r2SCAN meta-GGA gives Ag3Br2F6Hg (space group C2/m, monoclinic) a net magnetic moment of 0.00 μB per atom.

r2SCAN meta-GGA gives LaPd5Si2Y (space group P4/mmm, tetragonal) a resistivity times mean free path along worst axis of 26.3 ×10⁻¹⁶ Ω m².

r²SCAN+rVV10 predicts that Ag3Ga8InSe14 (space group Cm, monoclinic) has a mean Bader basin volume (Ag) of 22.5 Å³, a mean Bader basin volume (In) of 32.7 Å³, a mean Bader basin volume (Ga) of 14.5 Å³ and a mean Bader basin volume (Se) of 31.0 Å³.

r2SCAN meta-GGA predicts that NiRh2Sr2 (space group Cmce, orthorhombic) has a bulk modulus of 69 GPa.

r²SCAN+U predicts that B6CoO12Ra2 (space group R-3, rhombohedral) has an energy above hull of 0.0 meV/atom, a density of 5.08 g/cm³ and a formation energy with spin-orbit coupling of -2.734 eV/atom.

r²SCAN+rVV10 predicts that Pb2RaSe3 (space group Immm, orthorhombic) has an energy above hull of 33 meV/atom, a cohesive energy of 3.83 eV/atom, a density of 7.50 g/cm³ and a formation energy with spin-orbit coupling of -1.089 eV/atom.

r2SCAN meta-GGA gives CaMg4Sc (space group C2/m, monoclinic) a states at the Fermi level of 0.59 per eV per atom.

r2SCAN meta-GGA predicts that Y3ScS4 (space group Cmmm) has a calculated band gap of 0.00 eV.

r2SCAN meta-GGA predicts that SmCo2Si2 (space group I4/mmm) has a reflectance (450 nm) of 39 %, a reflectance (550 nm) of 41 %, a reflectance (633 nm) of 45 % and a reflectance (650 nm) of 47 %.

r2SCAN meta-GGA gives Mg6Sn3Sr2 (space group P-62m, hexagonal) (remark: metallic, and in good metals electrons carry most of the heat) a bulk over shear modulus of 1.50, a longitudinal sound speed of 4.45 km/s, a transverse sound speed of 2.64 km/s, a mean sound speed of 2.92 km/s, a Debye temperature of 286 K and a minimum lattice thermal conductivity of 0.58 W/(m K).

r2SCAN meta-GGA predicts that Au4CuGeZn2 (space group R-3m, rhombohedral) has a unscreened plasma energy of free electrons of 7.20 eV, a least unscreened plasma energy over polarisations of 7.06 eV, a lowest plasmon of 11.94 eV, a plasmonic quality −ε1/ε2 at 633 nm of 0.78, a sunlight absorbed by an opaque piece of 25 % and a daylight through a 10 nm film of 19 %.

r2SCAN meta-GGA gives Mn2CuSn2 (space group Pmma) a field gradient Vzz (Cu) of 2.12 ×10²¹ V/m², a field gradient's asymmetry (Cu) of 0.66, a quadrupole coupling size (Cu) of 11.3 MHz and a highest NQR line (Cu) of 6.03 MHz.

r2SCAN meta-GGA predicts that AlAu5Mg (space group P4/mmm, tetragonal) has a plasma frequency of 7.40 eV, a rms Fermi velocity of 11.3 ×10⁵ m/s, a resistivity times mean free path of 10.7 ×10⁻¹⁶ Ω m², a lowest plasma frequency of 7.21 eV, a highest plasma frequency of 7.75 eV and a resistivity times mean free path along best axis of 10.2 ×10⁻¹⁶ Ω m².

r²SCAN+rVV10 predicts that Ba6Pd2Ga (space group Fmmm) has a plasma frequency of 2.10 eV, a rms Fermi velocity of 3.33 ×10⁵ m/s, a resistivity times mean free path of 38.8 ×10⁻¹⁶ Ω m², a lowest plasma frequency of 1.73 eV, a highest plasma frequency of 2.57 eV and a resistivity times mean free path along best axis of 26.1 ×10⁻¹⁶ Ω m².

r2SCAN meta-GGA predicts that Mg11RhY (space group C2/m, monoclinic) has a unscreened plasma energy of free electrons of 4.20 eV, a least unscreened plasma energy over polarisations of 4.09 eV, a lowest plasmon of 11.29 eV, a plasmonic quality −ε1/ε2 at 633 nm of 0.60, a sunlight absorbed by an opaque piece of 28 % and a daylight through a 10 nm film of 23 %.

r²SCAN+rVV10 predicts that C13H14BN3O (space group P1, triclinic) has a field gradient Vzz (B) of 0.68 ×10²¹ V/m², a field gradient's asymmetry (B) of 0.38, a quadrupole coupling size (B) of 0.669 MHz, a highest NQR line (B) of 0.343 MHz, a field gradient Vzz (O) of 15.9 ×10²¹ V/m² and a field gradient's asymmetry (O) of 0.75.

r²SCAN+U gives Br8K2NpPu (space group P-1, triclinic) an other spins edge below the valence band top of 1.26 eV and an other spins edge above the conduction band bottom of 1.67 eV.

r²SCAN+U gives ScMoO4 (space group Pbcn) a quadrupole coupling size (Mo) of 4.55 MHz and a highest NQR line (Mo) of 1.33 MHz.

r2SCAN meta-GGA gives NbRuTi4 (space group C2/m, monoclinic) a states at the Fermi level per eV per atom of its element (Ti 3d) of 1.16, a states at the Fermi level per eV per atom of its element (Nb 4d) of 0.86 and a states at the Fermi level per eV per atom of its element (Ru 4d) of 0.20.

r²SCAN+rVV10 gives C7H5AgN2 (space group P2_1/c, monoclinic) a volume of 9.9 Å³ per atom.

r2SCAN meta-GGA predicts that Au2CaMg3 (space group Pmc2_1, orthorhombic) has a plasma frequency of 5.16 eV, a rms Fermi velocity of 7.35 ×10⁵ m/s, a resistivity times mean free path of 14.5 ×10⁻¹⁶ Ω m², a lowest plasma frequency of 4.84 eV, a highest plasma frequency of 5.34 eV and a resistivity times mean free path along best axis of 13.4 ×10⁻¹⁶ Ω m².

r2SCAN meta-GGA predicts that ClO3ScTe (space group Pnma, orthorhombic) has a calculated least direct gap with spin-orbit coupling of 4.14 eV.

r2SCAN meta-GGA predicts that CsAcGeO4 (space group P21/m) has a nearest neighbours (Ge–O) of 1.75 Å, a nearest neighbours (Ac–O) of 2.51 Å and a nearest neighbours (Cs–O) of 3.16 Å.

r2SCAN meta-GGA predicts that AsLaRh3 (space group I4mm, tetragonal) has a reflectance (450 nm) of 52 %, a reflectance (550 nm) of 54 %, a reflectance (633 nm) of 55 % and a reflectance (650 nm) of 55 %.